{"compound": "Ru8Si9Ge3", "space_group": "No. 5", "method": "PET-MAD-S 1.6 (machine-learned potential)", "remark": "doubtful: the cells may differ in a second way, such as a distortion that only some of them made, so their differences needn't come from the stated change", "energy of formation [eV/atom]": -0.5}
{"compound": "NbV3Se8", "space_group": "No. 44", "method": "r2SCAN+D3(BJ)", "energy of formation [eV/atom]": -0.9}
{"compound": "VNiSi", "space_group": "No. 156", "system": "Al-on-Si substitution (Al_Si) (next to 4 Ni and 6 V), 1 in 12", "method": "DFT (PBEsol)", "density of states within about 0.4 eV of the Fermi level [states/eV per atom]": 0.732, "spin polarisation near the Fermi level [%]": -0.83, "net spin moment of the cell [μB]": 3.384, "largest spin moment on one atom [μB]": 0.403}
{"compound": "Mg8Hf3ZrPb4", "space_group": "I4/mmm", "method": "DFT (r2SCAN)", "density of states within about 0.4 eV of the Fermi level [states/eV per atom]": 0.450, "energy of mixing from Mg2HfPb and Mg2ZrPb in the P4/mmm structure [meV/atom]": -0.571}
{"compound": "(110)-oriented GdPd2In surface", "space_group": "No. 225", "system": "9.5 Å film", "method": "hybrid DFT (HSE06)", "work function [eV]": 3.3}
{"compound": "WTa4Nb2", "space_group": "No. 8", "method": "DFT (r2SCAN)", "energy of formation [eV/atom]": 0.0}
{"compound": "Hf8Au2SiGeC4", "space_group": "No. 44", "method": "r2SCAN+D3(BJ)-ATM", "volume [Å³/atom]": 16}
{"compound": "(001)-oriented Cs2AgCl surface", "space_group": "No. 63", "system": "9.8 Å film", "method": "DFT (r2SCAN)", "mean distance to the nearest neighbour [Å]": 3.285, "distance between the film's outermost nuclei [Å]": 7.768, "shortest distance between two atoms [Å]": 2.875}
{"compound": "(11-20)-oriented Au2Zn3 surface", "space_group": "No. 164", "system": "8.6 Å film", "method": "r2SCAN+D3(BJ)", "surface energy [J/m2]": 1.2}
{"compound": "PtZn3", "space_group": "No. 221", "system": "Mn-on-Pt substitution (MnPt), 1 in 8", "method": "r2SCAN+rVV10", "density of states within about 0.4 eV of the Fermi level [states/eV per atom]": 0.270, "spin polarisation near the Fermi level [%]": -1.63, "net spin moment of the cell [μB]": 3.487, "largest spin moment on one atom [μB]": 3.713}
{"compound": "Hf2V3Pt", "space_group": "R-3m", "system": "neutral Pt-on-V antisite, 24-atom cell", "method": "rev-vdW-DF2", "density of states within about 0.4 eV of the Fermi level [states/eV per atom]": 0.935}
{"compound": "TiTaO4", "space_group": "P2/c", "system": "(010) surface, 5.6 Å film", "method": "DFT (PBEsol)", "density of states within about 0.2 eV of the Fermi level [states/eV per atom]": 0.539, "spin polarisation near the Fermi level [%]": 85.53, "largest spin moment on one atom [μB]": 0.564}
{"compound": "(100)-oriented Cs2MgCl4 surface", "space_group": "No. 139", "system": "7.6 Å film", "method": "hybrid DFT (HSE06)", "mean distance to the nearest neighbour [Å]": 2.781, "distance between the film's outermost nuclei [Å]": 5.381, "shortest distance between two atoms [Å]": 2.434}
{"compound": "ScCo6Ge4Si2", "space_group": "No. 191", "method": "DFT (r2SCAN)", "energy of formation [eV/atom]": -0.3}
{"compound": "BaAg2", "space_group": "No. 65", "system": "Zn-on-Ag substitution (ZnAg), 1 in 16", "method": "MS-PBEl", "remark": "doubtful", "density of states within about 0.4 eV of the Fermi level [states/eV per atom]": 0.440}
{"compound": "TiNb3", "space_group": "Fm-3m", "system": "neutral Ti-on-Nb antisite (next to 8 Nb), 32-atom cell, Ti-rich", "method": "PET-MAD-S 1.6 (machine-learned potential)", "defect formation energy [eV]": 0.3}
{"compound": "CdHg3STe3", "space_group": "R3m", "method": "hybrid DFT (HSE06)", "calculated widest gap near the Fermi level [eV]": 0.289, "calculated gap between filled and empty levels [eV]": 0.289}
{"compound": "Au6Sn3Bi", "space_group": "No. 36", "method": "DFT (r2SCAN)", "energy of formation [eV/atom]": 0.0}
{"compound": "(110)-oriented LiScAuAl surface", "space_group": "No. 216", "system": "9.0 Å film", "method": "DFT (PBEsol)", "surface energy [J/m2]": 1.4}
{"compound": "MgYPt2", "system": "slab model of the (110) surface, about 7 Å thick", "method": "DFT (r2SCAN)", "work function [eV]": 3.8}
{"compound": "Zr6Al2P", "space_group": "No. 157", "method": "r2SCAN+SOC", "density of states within about 0.4 eV of the Fermi level [states/eV per atom]": 0.917}
{"compound": "CoPt5", "space_group": "Cmmm", "system": "(010) surface, 11.6 Å film", "method": "DFT (r2SCAN)", "surface energy [J/m2]": 1.9}
{"compound": "2H delafossite copper(I) aluminate", "system": "Pb-on-Al substitution (PbAl), 12.5% Pb", "method": "AM05", "remark": "doubtful", "net spin moment of the cell [μB]": 0.060, "largest spin moment on one atom [μB]": 0.013}
{"compound": "CrSeBr (chromium selenide bromide)", "system": "Sb-on-Se substitution (SbSe) in a sheet, 1 in 12", "method": "hybrid DFT (HSE06)", "calculated widest gap near the Fermi level [eV]": 0.752, "calculated gap between filled and empty levels [eV]": 0.752, "net spin moment of the cell [μB]": 37, "largest spin moment on one atom [μB]": 3.326}
{"compound": "PdNiGe", "space_group": "No. 129", "system": "Mn-on-Ni substitution (MnNi), 1 in 8", "method": "DFT (r2SCAN)", "substitution energy [eV]": 0.9}
{"compound": "BaSrPt4GeSb3", "space_group": "No. 24", "method": "DFT (PBEsol)", "remark": "doubtful: the cell and its end members may not have kept one structure", "energy of mixing from Ba2Pt4GeSb3 and Sr2Pt4GeSb3 in the P-4m2 structure [meV/atom]": -0.196}
{"compound": "Ti5TaCo6", "system": "(010) film, about 12 Å thick ({110} on the underlying cubic axes), with Ni for the outermost Co", "method": "DFT (r2SCAN)", "calculated band gap [eV]": 0.0}
{"compound": "U2Ir2In", "space_group": "P4/mbm", "system": "(100) surface, 3.8 Å film", "method": "TM", "work function [eV]": 3.2}
{"compound": "Cu5In", "space_group": "No. 189", "method": "SG4", "density of states within about 0.2 eV of the Fermi level [states/eV per atom]": 0.301}
{"compound": "Ni2AgCuIn2", "space_group": "P3m1", "system": "(11-20) surface, 4.3 Å film", "method": "TM", "density of states within about 0.2 eV of the Fermi level [states/eV per atom]": 0.739}
{"compound": "Ba3SrNb2O9", "space_group": "No. 164", "system": "Lu-on-Nb substitution (LuNb), 1 in 4", "method": "HISS", "calculated gap between filled and empty levels [eV]": 1.839, "net spin moment of the cell [μB]": 2, "largest spin moment on one atom [μB]": 0.658}
{"compound": "BaSr3Sb4O14", "space_group": "No. 38", "method": "MACE-MPA-0 (machine-learned potential)", "energy of formation [eV/atom]": -2.2}